Computed values

According to DFT-r2SCAN, Ba2CuZn3Sn4 [P-4m2] has a 5s orbital population per Sn atom (occupied states) of 1.7, a mean energy of the filled tin 5s states measured from the Fermi level of -7.25 eV, a 5p orbital population per Sn atom (occupied states) of 3.6 and a mean energy of the filled tin 5p states measured from the Fermi level of -2.43 eV.
At the DFT-r2SCAN level, dicalcium stannate [Pccn] shows a calculated bandgap of 3.80 eV. As measured, Ca2SnO4 (Pbam) has a band gap of 5.05 eV.
According to r2SCAN+rVV10, K2ScNpS4 [P2/m] has a mean atoms-in-molecules (AIM) basin volume for K of 20.6 Å³, a mean atoms-in-molecules (AIM) basin volume for Sc of 10.7 Å³, a mean atoms-in-molecules (AIM) basin volume for Np of 20.7 Å³ and a mean atoms-in-molecules (AIM) basin volume for S of 31.6 Å³.
At the DFT-r2SCAN level, Sr2Pd4GaAs3 [P-4m2] shows a real part of the dielectric constant at a wavelength of 633 nm of -7.4 and an imaginary part of the dielectric function at 633 nm of 11.
According to r2SCAN+rVV10, Ba2ZrSeS3 [Immm] has a second-order elastic constant C11 of 123 GPa, a second-order elastic constant C12 of 21.0 GPa, a second-order elastic constant C13 of 37.3 GPa, a second-order elastic constant C22 of 121 GPa, a second-order elastic constant C23 of 27.7 GPa and a second-order elastic constant C33 of 118 GPa.
According to r2SCAN+rVV10, C13H16F3NO [P-1] has a 2p orbital population per C atom (occupied states) of 2.8, a centre of gravity of the occupied C 2p states with respect to the top of the valence band of -4.42 eV, a 1s orbital population per H atom (occupied states) of 0.7, a centre of gravity of the occupied H 1s states with respect to the top of the valence band of -4.75 eV, a 2p orbital population per O atom (occupied states) of 4.7 and a centre of gravity of the occupied O 2p states with respect to the top of the valence band of -2.75 eV.
According to DFT-r2SCAN, SrNi2P4 [I4/mmm] has a bulk modulus B of 112 GPa.
At the DFT-r2SCAN level, Ba2LaZrO6 [C2/m] (remark: metallic, and in good metals electrons carry most of the heat) shows a B/G ratio of 2.52, a longitudinal speed of sound of 5.19 km/s, a vt of 2.64 km/s, an average acoustic velocity of 2.96 km/s, a Debye temp. of 344 K and a minimum lattice thermal conductivity of 0.89 W/mK.
At the r2SCAN with spin–orbit coupling level, KTlBeF6 [P21/m] shows a VB spin splitting of 0.00 meV, a k-linear spin-splitting coefficient of the valence band of 0.00 eV Å, a conduction-band spin splitting of 0.00 meV and a spin-splitting coefficient αCB of 0.00 eV Å.
According to DFT-r2SCAN, Sc2Fe6Ge3 [P-62m] has a magnetic moment per atom of 0.00 μB/atom.
According to DFT-r2SCAN, Sc8As3P3S [R-3m] has a formation energy from the elements of -1.59 eV atom⁻¹.
According to DFT-r2SCAN, Zr8CO3 [C2/m] has a bare Drude plasma energy of 2.74 eV, a smallest principal Drude plasma energy ħω_p of 2.29 eV, a lowest-energy plasmon of 16.56 eV, a solar absorptance αs (opaque) of 49 %, a visible light transmittance of a 10 nm film of 29 % and a hyperbolic bandwidth of 0.00 eV.
According to r2SCAN+rVV10, Sn6GeF16 [C2/c] has an E_above_hull of 0.0 meV per atom, an atomisation energy per atom of 4.22 eV atom⁻¹, a density of 4.98 g/cm3 and an E_form (SOC) of -2.513 eV atom⁻¹.
At the r2SCAN+U+rVV10 level, Tl2AgCuBr5 [Cmc21] shows a magnetic polarization J of 0.021 T and a spin polarisation P(EF) of -18 %.
At the DFT-r2SCAN level, Ca2Ag2Ge [C2/c] shows a plasma frequency of 2.06 eV, a Fermi velocity vF (rms) of 4.40 ×10⁵ m/s, a product of resistivity and mean free path of 53.7 ×10⁻¹⁶ Ω m², a min. plasma freq. of 1.56 eV, a maximum plasma frequency of 2.43 eV and a ρλ product along the best axis of 42.5 ×10⁻¹⁶ Ω m².
According to DFT-r2SCAN, Sr2Cu3In [Fmmm] has a R(450 nm) of 52 %, a R(550 nm) of 61 %, a R(633 nm) of 65 % and a R(650 nm) of 66 %.
According to DFT-r2SCAN, Sc6AsP3S2 [C2/m] has a formation energy from the elements of -1.87 eV atom⁻¹.
According to DFT-r2SCAN, GdMg2MnH8 [P-3m1] has an ab-plane effective electron mass of 0.49 m₀ and an electron m* (∥ c) of 1.1 m₀.
According to DFT-r2SCAN, K3Li2IO6 [C2/m] has an average Bader charge of K of 0.85 e, an average Bader charge of Li of 0.89 e, an average Bader charge of I of 3.56 e and an average Bader charge of O of -1.31 e.
According to DFT-r2SCAN, Ag4Al5 [C2/m] has a DOS at EF of 0.32 per eV per atom.
At the DFT-r2SCAN level, ScPdPt [Cmcm] shows a DOS at EF of 0.38 per eV per atom.
According to r2SCAN+rVV10, C17H15N2O3P [P-1] has a mean atoms-in-molecules (AIM) basin volume for C of 11.1 Å³, a mean atoms-in-molecules (AIM) basin volume for H of 5.8 Å³, a mean atoms-in-molecules (AIM) basin volume for P of 4.4 Å³, a mean atoms-in-molecules (AIM) basin volume for O of 17.2 Å³ and a mean atoms-in-molecules (AIM) basin volume for N of 13.2 Å³.
According to DFT-r2SCAN, HfZr2Ru5B2 [P4/mbm] has an average Bader charge of Hf of 1.49 e, an average Bader charge of Zr of 1.70 e, an average Bader charge of Ru of -0.84 e and an average Bader charge of B of -0.33 e.
According to DFT-r2SCAN, Ac2NpPuN6 [P21/c] has a magnetic moment per atom of 0.10 μB/atom.